{"formula": "gaseous Rh(cod)Cp", "case": "cod: 1,5-cyclooctadiene", "xc": "ωB97X-D3(BJ)", "net dipole moment [D]": 0.19}
{"formula": "bare Ni(111)", "case": "ordered monolayer of the thiol C2H6S (R-SH → RS* + ½ H2, R = ethyl), 4.81 molecules per nm², 1 per cell", "xc": "BEEF-vdW on rev-vdW-DF2 geometries", "remark": "not checked against measurements", "monolayer formation energy per molecule from the uncoated substrate and the vapor (negative values favorable) [eV]": -1.21, "work function of the bare surface [eV]": 5.28}
{"formula": "electron-induced dipolar dissociation of gaseous TaCl₄(OH) into TaCl₄⁺ and OH⁻", "xc": "PBE0-D3(BJ)//ωB97X-D3(BJ)", "remark": "not checked against measurements", "thermochemical onset at 0 K [eV]": 9.82}
{"formula": "O vacancy holding one H in amorphous Ga-Zn oxide (Ga:Zn = 1:2)", "case": "mean value over the sites", "xc": "HSE06 + transition-state theory with r2SCAN prefactors", "remark": "a learned potential made the glass; not checked against measurements", "common logarithm of the jump frequency in s⁻¹, lowest-barrier step from H on a metal to a hydroxyl group, charge +1, 100 °C": -3.3, "common logarithm of the jump frequency in s⁻¹, lowest-barrier step from H on a metal to a hydroxyl group, charge +1, 250 °C": 1.3, "common logarithm of the jump frequency in s⁻¹, lowest-barrier step from H on a metal to a hydroxyl group, charge +1, 400 °C": 4.0}
{"formula": "filled beta-Mn-type Ni₂Mo₃N", "case": "cell and coordinates from the r²SCAN meta-GGA", "xc": "r2SCAN + spin-orbit coupling", "resistivity–mean free path product, constant-λ approximation [×10⁻¹⁶ Ω m²]": 41.3}
{"formula": "Si", "case": "complex formed by As on a lattice site and Zn on a lattice site, charge +1, spin 1, about C3v symmetry, nucleus: Si with 4 Si at 2.33 to 2.36 Å, 3.86 Å from the atom with the most spin, mean of 3 alike", "xc": "r2SCAN on HSE06 geometries", "remark": "the ground state is unsure; probably depends on the cell's size", "Voronoi spin population of the atom [electrons]": 0.011}
{"formula": "bare Cu(111) slab", "case": "MoCl5 adsorbed on a full inhibitor layer of butanethiol (bound by BuSH → C4H9S* + ½ H2; 6.1 per nm²), less one molecule per cell,, 1.48 nm² surface unit cell, gas-phase pressure of 10 Pa", "xc": "transition-state theory on r2SCAN+rVV10", "remark": "not checked against measurements; each molecule is taken to wait as the bound ion; it binds more strongly between the inhibitors; the adsorbed precursor is ionized, so this holds only at about one per cell; with estimated vibrations", "log10(θ) at adsorption-desorption equilibrium for the intact molecule, 400 °C, reactions ignored": -0.8}
{"formula": "Ru(CO)₄ surface species on a RuAl(100) slab with aluminum termination", "xc": "detailed balance with unit sticking on RPBE//rev-vdW-DF2", "remark": "the same calculation in rev-vdW-DF2 missed its lab check on binding energies", "log10 of the thermal desorption rate constant k_des in s⁻¹ at 200 °C": -2.8, "log10 of the thermal desorption rate constant k_des in s⁻¹ at 300 °C": 0.7, "log10 of the thermal desorption rate constant k_des in s⁻¹ at 400 °C": 3.1}
{"formula": "the reaction COH* → CO* + H* on Ir(111)", "xc": "rev-vdW-DF2", "O-H separation at the saddle point for the dissociating bond [Å]": 1.33, "rigid-slab imaginary frequency at the first-order saddle point, given as a positive number [1/cm]": 1688, "q_Bader(ads) at the TS [e]": -0.22, "zero-point vibrational energy correction to the forward reaction barrier [eV]": -0.17}
{"formula": "O impurity at the bcc Mo Σ7 (321)[1̄11] symmetric tilt GB", "case": "most stable site, solute coverage of 1 atom per 0.93 nm²", "xc": "DFT (r2SCAN)", "smallest O-Mo spacing around the O solute [Å]": 2.05, "q_Bader of the O solute [e]": -1.23, "volume of the Voronoi polyhedron around the O solute [Å^3]": 12.1}
{"formula": "hydroxylated α-Al₂O₃(0001) with a bridging OH density of 15.3 nm⁻²", "case": "band of the skeletal bend at CH bonded to two C and Hf (the lower in wavenumber of 2 such; one mode per cell) at the reacting site after the step O-H* + Hf(MeCp)2Me(OMe) → O-Hf(MeCp)2(OMe)* + CH4, 1.4 nm² surface cell", "xc": "rev-vdW-DF2", "remark": "not checked against measurements; the product may have lower forms", "surface-normal component of the infrared intensity per cell [km/mol]": 0.1}
{"formula": "Ru(0001) with a quarter monolayer of atomic oxygen adsorbed at hcp hollows in a (2×2) arrangement", "case": "intact adsorbed benzene, at a coverage of 0.99/nm²", "xc": "r2SCAN on r2SCAN+rVV10 geometries", "WF after adsorption [eV]": 4.22}